Calculated properties

compound	space group	theory	density of states within about 0.2 eV of the Fermi level [states/eV per atom]	mean Fermi velocity [10⁵ m/s]
Sc2AgC	R-3m	WC	0.907	2.763